Simulation summary

Sr$_4$Sb$_2$N(100) slab (I4/mmm), slab thickness = 7.5 Å by r2SCAN+SOC (remark: doubtful: it includes the strain energy of another functional's geometry) -> E$_{surf}$ 0.70 J/m^2
sodium manganese chloride (NaMnCl$_3$) (R-3) by HSE03 -> maximum atom-resolved spin moment 4.626 μ_B
lanthanum silver copper germanide (LaAgCuGe$_2$) (I-4m2), neutral La vacancy (V$_\text{La}$), 25-atom cell, μ$_i$ = μ$_i$(pure element) by HSE06 (remark: doubtful: it includes the strain energy of another functional's geometry) -> formation energy E$_f$ 4.91 eV
intermetallic ScZr$_2$Ni$_2$(100) slab (P4/mbm), slab thickness = 14.5 Å by r2SCAN -> density of electronic states g(E) within roughly 0.2 eV on either side of the Fermi level 0.903 states/eV per atom
HfTiIr$_2$Co$_2$Zn$_2$ (P-4m2), neutral Zn vacancy (V$_\text{Zn}$) (site 1 of 2), 32-atom cell, μ$_i$ = μ$_i$(pure element) by r2SCAN+SOC (remark: doubtful: it includes the strain energy of another functional's geometry) -> formation energy E$_f$ 2.95 eV
Pb$_2$SiGeO$_6$ (Fm-3m) by AM05 -> birefringence Δn (n$_e$ − n$_o$) 0.000
manganese nickel oxide (Mn$_2$NiO$_8$) (P-3), atomically thin sheet, 3-layer-thick film by r2SCAN+rVV10 -> conduction band minimum below the vacuum level 7.13 eV
barium hafnium oxide (BaHf$_2$O$_5$) (C2/m), As replacing O (As$_\text{O}$) (site 3 of 8), substituted fraction x = 1/30 by HSE06 -> calculated maximum gap around the Fermi energy 1.992 eV, calculated E$_{LUMO}$ − E$_{HOMO}$ 1.992 eV, net spin magnetization integrated over the cell 1 μ_B, maximum atom-resolved spin moment 0.424 μ_B
calcium platinum arsenide (Ca$_2$PtAs$_2$), (001) slab, ~10 Å thick, indexed on the ordered crystal's axes by HSE06 -> calculated band gap 0.00 eV
CsRbBr$_2$F$_{12}$ (R-3m) by WC (remark: doubtful: it includes the strain energy of another functional's geometry) -> alloy formation enthalpy from the R-3m parent compounds CsBrF$_6$ and RbBrF$_6$ 0.575 meV per atom
Ba2Au3Sn4Ge (P-4m2), neutral Ba vacancy, 30-atom cell, from the pure elements by r2SCAN -> formation energy E$_f$ 3.64 eV
Pb$_3$SnS$_3$Se(11-20) slab (R3m), slab thickness = 6.3 Å by HISS+SOC (remark: doubtful: the cell's symmetry or starting geometry may have kept it from a lower structure) -> calculated band gap 0.92 eV
tungsten molybdenum chromium carbide (W$_4$Mo$_3$CrC$_8$) (Amm2), neutral Mo vacancy (V$_\text{Mo}$) (site 2 of 3), calculated in a cell of 32 atoms by HSE06 -> density of electronic states g(E) within roughly 0.4 eV on either side of the Fermi level 0.204 states/eV per atom
intermetallic Sr$_2$In$_3$Bi$_2$(100) slab (C2/m), slab thickness = 11.2 Å by LDA -> E$_{vac}$ − E$_F$ 3.58 eV
intermetallic IrNi$_2$CuAl$_4$ (Pmm2) by r2SCAN -> enthalpy of formation -0.66 eV atom⁻¹
InGa$_2$BAs$_4$(010) slab (Cm), slab thickness = 7.8 Å by HSE06 -> calculated band gap 1.46 eV
Pd$_8$Si$_2$S(110) slab (C2/m), slab thickness = 11.5 Å by r2SCAN -> E$_{surf}$ 1.43 J/m^2
ScSeCl (Pmmn) by PET-MAD-S 1.6+D3(BJ) (machine-learned potential) -> enthalpy of formation -2.22 eV atom⁻¹
intermetallic Au$_3$In$_2$Sn (P2$_1$/m) by rev-vdW-DF2 (remark: doubtful: it includes the strain energy of another functional's geometry) -> enthalpy of formation -0.10 eV atom⁻¹
hafnium sulfide (Hf$_2$S) (P6$_3$/mmc), (11-20) surface plane, slab thickness = 10.0 Å by r2SCAN -> E$_{vac}$ − E$_F$ 3.38 eV
intermetallic Ti$_2$Ag (P2/m) by LDA (remark: doubtful) -> magnetic moment per atom 0.00 μB/atom
intermetallic Sc$_3$Ru$_2$Co, (110) slab, t$_{film}$ ≈ 9 Å, surface ∥ parent {110}_cubic, outermost Co → Mg by HSE06 -> calculated band gap 0.00 eV
tetragonal BiOBr (P4/nmm), neutral Br vacancy, 24-atom cell by rev-vdW-DF2 (remark: doubtful: the moment doesn't fit the electron count, so bands are partly filled on this k-mesh) -> net spin magnetization integrated over the cell 0.629 μ_B, maximum atom-resolved spin moment 0.044 μ_B
cesium iridium sulfide (Cs$_4$IrS$_4$) (C2/m) by HSEsol (remark: not the ground state) -> maximum atom-resolved spin moment 1.427 μ_B